Fe3Pt2Ga(001) (space group Immm, No. 71), slab: large by r²SCAN => Ead of O using r²SCAN 0.66 eV
Ba5Nb2O9(O2) (space group Cmcm, No. 63) by r²SCAN => total magnetic moment per atom 0.00 μ_B/atom
LiCuAl2S4 (space group Pc, No. 7) by DD-RSH-CAM with spin-orbit coupling => computed Eg^dir − Eg (DD-RSH-CAM) 0.00 eV
KSr2YPtZn3 (space group P3m1, No. 156) by r²SCAN => crystallographic density Dx 4.34 g/cc, E_compound − E_competing phases 33 meV atom⁻¹, cohesive energy of the solid 2.80 eV atom⁻¹, total DOS at the Fermi energy 0.70 per eV per atom
K3MoO5 (space group I4/mmm, No. 139) by r²SCAN => total magnetic moment per atom 0.00 μ_B/atom
Li4Ho3ScTe8 (space group R-3m, No. 166) by HSE06 (remark: 4f levels left out) => computed Eg 1.45 eV
Li3BiMg2O6 (space group Fddd), (010) surface by band alignment in G0W0 (on r²SCAN's bands) => G0W0 ionization potential 7.58 eV, electron affinity χ of the lowest-energy surface from G_0W_0 2.82 eV
LiGeSi3As4 (space group P2/m, No. 10) by r²SCAN+rVV10 => Wulff-shape surface energy Σγ_hkl A_hkl/ΣA_hkl 0.40 J/m^2, percentage area of the main crystallographic form in the equilibrium habit 37 %, flatness of the crystal's equilibrium form 1.47, elongation of the equilibrium morphology 2.41, equilibrium crystal shape (ECS) sphericity Ψ 0.77, formation energy of a 5-nanometer particle -0.103 eV atom⁻¹
Ta3S2 (space group Aem2), (010) surface by r²SCAN+rVV10 => E_surf 0.43 J/m^2
Cs3CaMgZnAs3 (space group Aem2) by HSE06+D3 => average volume per atom 29.6 Å^3/atom
GdAg8Hg15BeB7Se32 (space group P-4, No. 81) by r²SCAN+rVV10 (remark: the magnetic order is undecided) => largest local moment 7.00 Bohr magnetons, μ0M 0.05 T, energy change from FM to the most stable non-FM ordering 0.0 meV per magnetic atom
Li7YZr2N6 (space group P-31m) by r²SCAN => total magnetic moment per atom 0.00 μ_B/atom
Ag16Mg7PdSi8Se32 (space group P1, No. 1) by HSEsol => heat of formation -0.57 eV atom⁻¹
La27As26I (space group Pm-3m, No. 221) by r²SCAN+rVV10 => total magnetic moment per atom 0.00 μ_B/atom
Pb2MgSe3 (space group P21/m) by r²SCAN+rVV10 => heat of formation -0.90 eV atom⁻¹
AgNb3VS8 (space group R3m) by r²SCAN+rVV10 => computed Eg 0.00 eV
Cu2Se (space group P-1, No. 2), element: Cu, temperature: 600, vacancies: 0 by PET-MAD, by classical dynamics => log10 of the Cu tracer diffusivity D* (or its upper limit) from 600 K MD simulations of the pristine crystal with a universal ML force field -5.31 cm²/s
Ge6Si6TeS23 (space group P1, No. 1) by r²SCANh => computed Eg 2.71 eV
NaBa2La5Zn16Al8 (space group P4/mmm, No. 123) by r²SCAN+rVV10 => Wulff-shape surface energy Σγ_hkl A_hkl/ΣA_hkl 0.62 J/m^2, percentage area of the main crystallographic form in the equilibrium habit 63 %, flatness of the crystal's equilibrium form 3.61, elongation of the equilibrium morphology 1, equilibrium crystal shape (ECS) sphericity Ψ 0.71, formation energy of a 5-nanometer particle -0.263 eV atom⁻¹
MgZn2BeTe4 (space group I-42m) by HSE06 with spin-orbit coupling where it matters, at 300 K => hole density-of-states effective mass (HSE06) 0.74 mₑ
Li4Ti5O12 (space group C2/c) by HSE06 => average volume per atom 10.3 Å^3/atom
CsSc8Si2Te8 (space group P2/m, No. 10) by r²SCAN+rVV10 => modulus of elasticity in shear 22 GPa, Young's modulus 55 GPa
Ba2Pt2CdZn (space group P-4m2, No. 115) by r²SCAN => total magnetic moment per atom 0.00 μ_B/atom
LiCrHfS4 (space group Imma, No. 74) by r²SCAN => crystallographic density Dx 4.43 g/cc, E_compound − E_competing phases 3 meV atom⁻¹, cohesive energy of the solid 4.83 eV atom⁻¹
NaHf2Be3(0001) (space group R-3m, No. 166) by r²SCAN => E_surf 0.15 J/m^2
ordered Hf0.25Zr0.75N (space group Pm-3m, No. 221) by PBEsol => average volume per atom 11.7 Å^3/atom
ordered Ta0.5Nb0.5Ni3 (space group P-6m2, No. 187) by a learned potential, on a structure that the potential relaxed and DFT didn't => equilibrium volume V0 from ML force field relaxation only (no DFT relaxation) 12.07 Å^3/atom, ΔEf with both energy and relaxation from an ML potential instead of DFT -0.299 eV atom⁻¹, energy relative to competing phases from a machine-learning potential, on a geometry optimized with the potential but not with DFT 12 meV atom⁻¹
AlMo(PO4)3(11-20) (space group R-3, No. 148) by r²SCAN => ionization energy 8.53 eV
CuI (space group Pnma, No. 62), H in an interstitial position by the study of a defect (r²SCAN, against HSE06's band edges) => defect formation energy at mid-gap under the most favorable growth conditions 1.77 eV
VSiN3 (space group P-3m1, No. 164) by r²SCAN => total magnetic moment per atom 0.00 μ_B/atom
LaAl2 (space group P63/mmc) by r²SCAN => compression modulus 69 GPa [experimental value: LaAl2 (Fd-3m): bulk modulus 69 GPa]
C15 Laves phase CeIr2(111) by r²SCAN => E_surf 1.83 J/m^2